First-principles data

Calculations on CaMgSe2 in P4/mmm (-0.5% biaxial strain in the (100) plane) with optB88-vdW yield an energy relative to the unstrained cell of 0.435 meV/atom and a mean in-plane stress, positive in tension of -0.592 GPa.
Calculations on orthorhombic tridymite (SiO2) in C2221 (+0.5% biaxial strain in the (001) plane) with non-SCC DFTB (tight binding) yield an energy relative to the unstrained cell of 0.162 meV/atom and a mean in-plane stress, positive in tension of 0.377 GPa.
Calculations on SrCuAsF in P4/nmm (+3.38% shear strain between [100] and [001]) with SevenNet-0 (machine-learned potential) yield an energy relative to the unstrained cell of 1.603 meV/atom and a shear stress of 0.814 GPa.
With r2SCAN meta-GGA, we obtain for Y₂Se₃ in C2/m (-1.5% biaxial strain in the (001) plane) an energy relative to the unstrained cell of 3.933 meV/atom and a mean in-plane stress, positive in tension of -1.485 GPa.
With rMS-RPBEl, we obtain for gamma-Ge₃N₄ in Fd3̄m (+2% uniaxial strain along [001]) an energy relative to the unstrained cell of 1.510 meV/atom and a uniaxial stress, positive in tension of 4.470 GPa.
With vdW-DF-cx, we obtain for Mg₅S₃SeTe in Imm2 (+6.75% shear strain between [100] and [010]) an energy relative to the unstrained cell of 3.814 meV/atom and a shear stress of 0.717 GPa.
With SG4, we obtain for rock-salt YN in Fm3̄m (+3.6% shear strain between [001] and [110]) an energy relative to the unstrained cell of 7.273 meV/atom and a shear stress of 4.523 GPa.
With DFT (PBEsol), we obtain for Cs4RbCuO2Te in P4/mmm (+2.25% shear strain between [110] and [001]) an energy relative to the unstrained cell of 0.274 meV/atom and a shear stress of 0.111 GPa.